Calculated properties

Within r2SCAN+U, triclinic MnV(PO₄)₂F₂ [P1̄] is found to have a gravimetric heat capacity at constant volume (298 K) of 0.697 kJ/(kg K).
Within r²SCAN, T′-La₂CuO₄ is found to have a gravimetric heat capacity at constant volume (298 K) of 0.368 kJ/(kg K).
tetragonal copper titanium telluride Cu₄TiTe₄ [I4̄2m] was studied in r²SCAN, where its gravimetric heat capacity at constant volume (298 K) equals 0.264 kJ/(kg K).
Zr2NiRuBi2 [I-42d] was studied in r²SCAN, where its gravimetric heat capacity at constant volume (298 K) equals 0.188 kJ/(kg K).
Within r2SCAN+rVV10, beta-CsBiS₂ [P2₁/c] is found to have a gravimetric heat capacity at constant volume (298 K) of 0.235 kJ/(kg K).
Within r2SCAN+rVV10, cubic ordered Mg₀.₂₅Hg₀.₇₅Te [P4̄3m] is found to have a gravimetric heat capacity at constant volume (298 K) of 0.171 kJ/(kg K).
Within r²SCAN, trigonal potassium technetium fluoride K₂TcF₆ [P3̄m1] is found to have a gravimetric heat capacity at constant volume (298 K) of 0.666 kJ/(kg K).
Within r2SCAN+U, monoclinic CsCrP₂O₇ [P2₁/c] is found to have a gravimetric heat capacity at constant volume (298 K) of 0.503 kJ/(kg K).
Within r²SCAN, monoclinic Cu₂HfTeSeS [C2/m] is found to have a gravimetric heat capacity at constant volume (298 K) of 0.260 kJ/(kg K).
Within r2SCAN+rVV10, rhombohedral ordered Mg₀.₅Cd₀.₅Te [R3m] is found to have a gravimetric heat capacity at constant volume (298 K) of 0.244 kJ/(kg K).
tetragonal zinc cobalt aluminum oxide Zn₃CoAl₈O₁₆ [P4̄m2] was studied in r2SCAN+U, where its gravimetric heat capacity at constant volume (298 K) equals 0.648 kJ/(kg K).
Within r2SCAN+U, monoclinic VSb(PO₄)₂ [P2₁/m] is found to have a gravimetric heat capacity at constant volume (298 K) of 0.546 kJ/(kg K).
RbCa(CO3)F [P-62m] was studied in r²SCAN, where its gravimetric heat capacity at constant volume (298 K) equals 0.621 kJ/(kg K).
triclinic KMn(SeO₄)₂ [P1̄] was studied in r²SCAN, where its gravimetric heat capacity at constant volume (298 K) equals 0.582 kJ/(kg K).
Within r2SCAN+rVV10, tetragonal Al₂TeS₂ [I4₁md] is found to have a gravimetric heat capacity at constant volume (298 K) of 0.437 kJ/(kg K).
Within r²SCAN, monazite-type CaSO4 [P21/c] is found to have a gravimetric heat capacity at constant volume (298 K) of 0.723 kJ/(kg K).
trigonal barium calcium oxide BaCa₂O₃ [P3̄m1] was studied in r²SCAN, where its gravimetric heat capacity at constant volume (298 K) equals 0.498 kJ/(kg K).
rhombohedral ZnFeTi(PO₄)₃ [R3c] was studied in r2SCAN+U, where its gravimetric heat capacity at constant volume (298 K) equals 0.648 kJ/(kg K).
BiRuSe [P21/c] was studied in r²SCAN, where its gravimetric heat capacity at constant volume (298 K) equals 0.181 kJ/(kg K).
Within r2SCAN+rVV10, rhombohedral rubidium silver phosphide Rb₃Ag₃P₂ [R3̄m] is found to have a gravimetric heat capacity at constant volume (298 K) of 0.298 kJ/(kg K).
Within r²SCAN, monoclinic Tm₂Si₂O₇ [C2/m] is found to have a gravimetric heat capacity at constant volume (298 K) of 0.370 kJ/(kg K).
orthorhombic NaB₃H₈ [Pmn2₁] was studied in r2SCAN+rVV10, where its gravimetric heat capacity at constant volume (298 K) equals 1.82 kJ/(kg K).
Within r²SCAN, rhombohedral PdGeF₆ [R3̄] is found to have a gravimetric heat capacity at constant volume (298 K) of 0.551 kJ/(kg K).
RbLiTeO3·2H2O [P1] was studied in r²SCAN, where its gravimetric heat capacity at constant volume (298 K) equals 0.594 kJ/(kg K).